Q: What does HSE give for Al on Si's site near the interface of SiO2 on the polar faces of Al0.25Ga0.75N (1.3 Å into the amorphous SiO2 from interface 2, the N face, (000-1), of Al0.25Ga0.75N against SiO2, at a site bonded to 1 N + 3 O) (remark: one site in one model; shallow levels aren't counted)?
A: The thermodynamically stable charge state for E$_{F}$ at the Al$_{0.25}$Ga$_{0.75}$N valence band maximum is 1 e and the favored charge state under n-type-limit conditions, E$_{F}$ = E$_{C}$ of Al$_{0.25}$Ga$_{0.75}$N is -1 e.

Task: estimate the B2GP-PLYP-D3(BJ)//ωB97X-D3(BJ) result for the gas-phase dissociative ionization e⁻ + RuH(hfac)(CO)2 → RuH(CO)2 + hfac⁺ (rearranged) + 2 e⁻ (hfac: hexafluoroacetylacetonato) (remark: not checked against measurements).
Answer: thermodynamic threshold (T = 0 K) 15.12 eV

Q: What does LC-ωPBE-D3(BJ)/SMD//B3LYP-D4 give for aqueous Ti–N bond cleavage by HF and H$_{3}$O⁺ in the TiF$_{3}$-NHTi(OH)$_{3}$ cluster model of an oxidized titanium nitride surface (3 further explicit waters, etchant at 1 mol/L, its parts already together, an alternative to the lowest path found, a path on which the metal first binds the new group) (remark: this method missed its lab check; the metal has fewer neighbors than in many solids, so may react far more easily than its film; the metal may hold too few waters; ωB97M-V's barriers on metals are below measured ones; forms with a further bridge, which can be much lower, were left out)?
A: The largest free energy barrier at 25 °C measured from the reactants or any preceding minimum is 49.7 kJ/mol.

Q: What does HSE06//r²SCAN+rVV10 give for initially bare anatase TiO2(001), after replacing 7.0 O per nm² by 2 F each (1.28 nm² cell) (remark: the starting surface has a lower form)?
A: The vacuum level shift relative to the unmodified surface, referenced to the electrostatic potential deep in the slab is 2.31 eV.

Task: estimate the HSE result for Bi substituting for B in cubic BAs (net spin 1 μB at charge +1 and 0 μB at charge 0) (remark: such values missed their lab check).
Answer: PL FWHM (0 K, hole capture, initial charge 0) 0.12 eV

Task: estimate the r²SCAN on r²SCAN+rVV10 geometries result for a Si atom (bonded to H and 3 Cl, and to Ta of the surface) of intact adsorbed SiHCl3 on clean (100) facet of the cubic polymorph of TaN (distorted structure) (coverage 0.65 per nm²) (remark: the thin slab distorts; the surface is metastable, as it has a lower form; partly dissociated, with a bond stretched by over 18%; at best metastable, as a reacted form is lower).
Answer: Bader charge on Si in the ground state 1.50 e, Si Bader charge (core-hole state, incl. hole charge) 0.74 e and core-hole-induced increase in the adsorbate's Bader electron count (overestimates CT) 1.02

Task: estimate the HISS result for a H–Ti defect pair (H$_{\mathrm{i}}$–Ti$_{\mathrm{Al}}$) in AlN (net spin 1 μB at charge +1 and 0 μB at charge 0, in a metastable form at charge +1) (remark: one charge is never the lowest (negative U)).
Answer: configuration coordinate displacement ΔQ for the +1/0 transition 1.32 amu^½ Å and largest shift in atomic position between the relaxed +1 and 0 charge states 0.27 Å

Q: What does DD-PBE0 on HSE06 geometries give for the Pt interstitial in 4H-SiC (4H polytype, charge +1, spin 1/2, about C1 symmetry, nucleus: Si with 4 C at 1.85 to 1.93 Å and 1 Pt at 2.53 Å, 1.87 Å from the atom with the most spin)?
A: The net spin within the atom's Voronoi cell is 0.012 electrons.

Q: What does transition-state theory with Eckart tunneling on PW6B95-D3(BJ)//ωB97X-D3(BJ) give for the gas-phase ligand exchange Ti(CH3)2Cp2 + Si2H6 → TiH(CH3)Cp2 + CH3SiH2SiH3 (remark: not checked against measurements)?
A: The log10 of the high-pressure-limit rate constant (cm³ molecule⁻¹ s⁻¹) at 100 °C is -30.5, the log10 of the high-pressure-limit rate constant (cm³ molecule⁻¹ s⁻¹) at 200 °C is -27.4, the log10 of the high-pressure-limit rate constant (cm³ molecule⁻¹ s⁻¹) at 300 °C is -25.3 and the log10 of the high-pressure-limit rate constant (cm³ molecule⁻¹ s⁻¹) at 400 °C is -23.9.

Task: estimate the r²SCAN+rVV10 result for the ligand transfer Cl* + HCOOH → HCOO* + HCl, which hands HCOO to a top Cu atom (originally bonded to 3 Cl) on CuCl(110) (1.60 nm² cell) (remark: the whole slab distorted, so it may not be the real surface).
Answer: O-Cu separation at the saddle point (bond formed in the reaction) 2.14 Å, H-Cl separation at the saddle point (bond formed in the reaction) 1.35 Å, r(H-O) at the TS, bond broken 1.58 Å, Cl–Cu separation at the saddle point (shortest of 3 bonds broken in the reaction) 2.52 Å, Cl–Cu separation at the saddle point (longest of 3 bonds broken in the reaction) 4.44 Å and lower limit of the imaginary vibrational frequency at the transition state 130 cm^-1

Task: estimate the PW6B95-D3(BJ)//ωB97X-D3(BJ) (ωB97X-V for some structures) result for gas-phase ligand exchange between WH$_{3}$(O)F and SiH$_{4}$ to form WH$_{4}$(O) and SiH$_{3}$F (remark: not checked against measurements; the saddle lies below the separated products).
Answer: activation enthalpy ΔH‡ at 298 K for the singlet pathway from isolated reactants 47.0 kJ/mol

Task: estimate the r²SCAN with a full core hole result for the O atom (of those within 4 Å) whose 1s level changes most at an O vacancy (charge 0) in non-crystalline In-Zn oxide of metal composition In:Zn = 1:5 (remark: such values missed their lab check; a learned potential made the glass; some sites may ionize in a larger cell; some sites include a lasting rearrangement of the glass).
Answer: average shift in the center of gravity of the O K-edge absorption spectrum relative to the same atom without the defect (24 sites) -0.05 eV, O K-edge XAS center-of-mass shift relative to the same atom with no defect (bottom of the range over 24 sites) -0.54 eV, change in centroid energy of an atom's O K-edge absorption on introducing the defect, highest of 24 sites 0.34 eV, O K-edge XAS centroid shift std. dev. (1σ, 24 sites) 0.22 eV, 9-site average of the K-edge NEXAFS centroid shift for O bonded to 1 In and 3 Zn, with respect to the same atom in the defect-free cell -0.05 eV and per-atom defect-induced shift of the O K-edge centroid, averaged over the 8 O sites coordinated by 4 Zn -0.04 eV

Task: estimate the PBE0-D4//rev-vdW-DF2 result for solid Yb(C11H24N3)(C5H5)2 (C11H24N3 has SMILES CC(C)[N-]C(=NC(C)(C)C)NC(C)C) (molecular crystal, space group Pbca, 8 formula units per primitive cell) (remark: the same calculation in rev-vdW-DF2 missed its lab check on differences between like compounds).
Answer: ΔE$_{sub}$ (static, no vibrations) 115.8 kJ/mol, enthalpy of sublimation at 298 K, estimated as the static sublimation energy minus 2RT 110.8 kJ/mol and D4 London dispersion contribution to the sublimation energy (no vibrations) 127.0 kJ/mol

Task: estimate the ωB97M-V//ωB97X-D3(BJ) result for gas-phase ligand exchange between NbCl$_{5}$ and In(CH$_{3}$)$_{3}$ to form Nb(CH$_{3}$)Cl$_{4}$ and In(CH$_{3}$)$_{2}$Cl (remark: not checked against measurements).
Answer: enthalpy change of the reaction at 298 K -48.7 kJ/mol, free enthalpy of reaction Δ$_{r}$G at 100 °C and 1 bar -50.7 kJ/mol, free enthalpy of reaction Δ$_{r}$G at 200 °C and 1 bar -51.3 kJ/mol, free enthalpy of reaction Δ$_{r}$G at 300 °C and 1 bar -52.0 kJ/mol and free enthalpy of reaction Δ$_{r}$G at 400 °C and 1 bar -52.6 kJ/mol

Task: estimate the optB86b-vdW on r²SCAN geometries result for Cr substituting for Nb in Nb$_{2}$N (space group No. 162).
Answer: local magnetic moment on Cr 1.52 μB

Q: What does r²SCAN ΔSCF give for an As–As defect pair (As$_{\mathrm{Ge}}$–As$_{\mathrm{Ge}}$) in rutile GeO$_{2}$ (charge 0, atom: As with 6 O at 1.94 to 2.14 Å, part of the defect) (remark: such values missed their lab check)?
A: The As 3d core-level binding energy shift relative to substitutional As on the Ge site in charge state +1 is -2.52 eV, the initial-state contribution to the As 3d core-level shift relative to substitutional As on the Ge site in charge state +1 is -2.77 eV and the core-hole screening contribution to the As 3d binding-energy shift with respect to substitutional As_Ge with charge +1 is 0.25 eV.